DFT results

Within r2SCAN, SrAg3Zn (P63/mmc) is found to have an interband ε2 (0.5 eV) of 61, an interband ε2 (0.75 eV) of 50, an interband ε2 (1 eV) of 33, an interband ε2 (1.25 eV) of 27, an interband ε2 (1.5 eV) of 23 and an interband ε2 (2 eV) of 10.

Er5Pt2Bi (I4/mcm) was studied in r2SCAN, where its interband ε2 (0.5 eV) equals 73, its interband ε2 (0.75 eV) equals 38, its interband ε2 (1 eV) equals 32, its interband ε2 (1.25 eV) equals 24, its interband ε2 (1.5 eV) equals 23 and its interband ε2 (2 eV) equals 13.

CaGaAl (P63mc) was studied in r2SCAN, where its interband ε2 (0.5 eV) equals 6.4, its interband ε2 (0.75 eV) equals 1.5, its interband ε2 (1 eV) equals 1.1, its interband ε2 (1.25 eV) equals 12, its interband ε2 (1.5 eV) equals 27 and its interband ε2 (2 eV) equals 47.

Within r2SCAN, Zr3NiSi2 (Pnma) is found to have an interband ε2 (0.5 eV) of 58, an interband ε2 (0.75 eV) of 40, an interband ε2 (1 eV) of 34, an interband ε2 (1.25 eV) of 31, an interband ε2 (1.5 eV) of 24 and an interband ε2 (2 eV) of 19.

Within r2SCAN, Pr2Al3Ge4 (Cmce) is found to have an interband ε2 (3 eV) of 23 and an interband ε2 (5 eV) of 8.3.

Within r2SCAN, Ca2Ru2Si2B (C2/m) is found to have an interband ε2 (3 eV) of 11 and an interband ε2 (5 eV) of 6.7.

Within r2SCAN, FeNi2 (I41/amd) is found to have an interband ε2 (0.5 eV) of 25, an interband ε2 (0.75 eV) of 27, an interband ε2 (1 eV) of 30, an interband ε2 (1.25 eV) of 26, an interband ε2 (1.5 eV) of 26 and an interband ε2 (2 eV) of 30.

RbHPo (Amm2) was studied in r2SCAN+rVV10, where its interband ε2 (3 eV) equals 0.26 and its interband ε2 (5 eV) equals 6.1.

Within r2SCAN+rVV10, Ba2SbAs (Cm) is found to have an interband ε2 (0.5 eV) of 1.0, an interband ε2 (0.75 eV) of 1.6, an interband ε2 (1 eV) of 4.7, an interband ε2 (1.25 eV) of 5.2, an interband ε2 (1.5 eV) of 5.8 and an interband ε2 (2 eV) of 5.9.

Ag3Zn7Al2 (P2/m) was studied in r2SCAN, where its interband ε2 (0.5 eV) equals 112, its interband ε2 (0.75 eV) equals 81, its interband ε2 (1 eV) equals 76, its interband ε2 (1.25 eV) equals 62, its interband ε2 (1.5 eV) equals 48 and its interband ε2 (2 eV) equals 28.

Within r2SCAN, Hf3Ni2AuZn3 (P-62m) is found to have an interband ε2 (3 eV) of 13 and an interband ε2 (5 eV) of 8.2.

Within r2SCAN, KLi2Au2As2 (R-3m) is found to have an interband ε2 (3 eV) of 5.3 and an interband ε2 (5 eV) of 9.2.

HfRuGe (P-62m) was studied in r2SCAN, where its interband ε2 (3 eV) equals 20 and its interband ε2 (5 eV) equals 11.

RhCu2Zn6 (C2/m) was studied in r2SCAN, where its interband ε2 (0.5 eV) equals 102, its interband ε2 (0.75 eV) equals 58, its interband ε2 (1 eV) equals 35, its interband ε2 (1.25 eV) equals 22, its interband ε2 (1.5 eV) equals 19 and its interband ε2 (2 eV) equals 19.

CuScZrSe4 (Imma) was studied in r2SCAN, where its interband ε2 (0.5 eV) equals 2.7, its interband ε2 (0.75 eV) equals 2.3, its interband ε2 (1 eV) equals 2.2, its interband ε2 (1.25 eV) equals 2.9, its interband ε2 (1.5 eV) equals 4.5 and its interband ε2 (2 eV) equals 13.

Within r2SCAN, VRh2Pt (Ama2) is found to have an interband ε2 (0.5 eV) of 74, an interband ε2 (0.75 eV) of 55, an interband ε2 (1 eV) of 49, an interband ε2 (1.25 eV) of 49, an interband ε2 (1.5 eV) of 56 and an interband ε2 (2 eV) of 68.

Within r2SCAN, VMoRhIr (Pmmm) is found to have an interband ε2 (3 eV) of 28 and an interband ε2 (5 eV) of 10.

Within r2SCAN, Rh2IrInB (P4/mmm) is found to have an interband ε2 (3 eV) of 13 and an interband ε2 (5 eV) of 8.0.

Zr2Se3 (C2/m) was studied in r2SCAN, where its interband ε2 (0.5 eV) equals 6.3, its interband ε2 (0.75 eV) equals 17, its interband ε2 (1 eV) equals 22, its interband ε2 (1.25 eV) equals 16, its interband ε2 (1.5 eV) equals 8.0 and its interband ε2 (2 eV) equals 4.6.

LaCuGa (P-6m2) was studied in r2SCAN, where its interband ε2 (0.5 eV) equals 57, its interband ε2 (0.75 eV) equals 34, its interband ε2 (1 eV) equals 28, its interband ε2 (1.25 eV) equals 30, its interband ε2 (1.5 eV) equals 26 and its interband ε2 (2 eV) equals 13.

Within r2SCAN, Pd5Ag5Au2 (C2/m) is found to have an interband ε2 (3 eV) of 10 and an interband ε2 (5 eV) of 4.6.

Within r2SCAN, YSc2ZrSb2 (I4mm) is found to have an interband ε2 (0.5 eV) of 35, an interband ε2 (0.75 eV) of 23, an interband ε2 (1 eV) of 16, an interband ε2 (1.25 eV) of 20, an interband ε2 (1.5 eV) of 18 and an interband ε2 (2 eV) of 12.

Ca2Ag2Al (Immm) was studied in r2SCAN, where its interband ε2 (0.5 eV) equals 55, its interband ε2 (0.75 eV) equals 78, its interband ε2 (1 eV) equals 41, its interband ε2 (1.25 eV) equals 33, its interband ε2 (1.5 eV) equals 17 and its interband ε2 (2 eV) equals 9.1.

LaCuH4 (P21/m) was studied in r2SCAN, where its interband ε2 (0.5 eV) equals 4.6, its interband ε2 (0.75 eV) equals 4.4, its interband ε2 (1 eV) equals 8.3, its interband ε2 (1.25 eV) equals 14, its interband ε2 (1.5 eV) equals 16 and its interband ε2 (2 eV) equals 12.